First-principles data

r²SCAN gives MoIr3 (Pmmn) a permittivity at 633 nm (ε1) of 9.1 and a permittivity at 633 nm (ε2) of 42.

r²SCAN predicts that VSn4 (Im-3m) has a permittivity at 633 nm (ε1) of -7.6 and a permittivity at 633 nm (ε2) of 21.

r²SCAN predicts that Ca5Pd4Au (P4/mmm) has a permittivity at 633 nm (ε1) of -9.9 and a permittivity at 633 nm (ε2) of 6.5.

r²SCAN predicts that ScMg2Zr (P4mm) has a permittivity at 633 nm (ε1) of -5.1 and a permittivity at 633 nm (ε2) of 26.

r²SCAN predicts that CaNiGe (C2/m) has a permittivity at 633 nm (ε1) of -4.5 and a permittivity at 633 nm (ε2) of 12.

r²SCAN gives Ba2BiZnO5 (Cmc21) a permittivity at 633 nm (ε1) of 4.9 and a permittivity at 633 nm (ε2) of 0.81.

r²SCAN predicts that CaZn2Ga (Amm2) has a permittivity at 633 nm (ε1) of -9.2 and a permittivity at 633 nm (ε2) of 23.

r2SCAN+rVV10 gives Ba2Sr4Sb3F2 (I4/mmm) a permittivity at 633 nm (ε1) of 8.1 and a permittivity at 633 nm (ε2) of 1.9.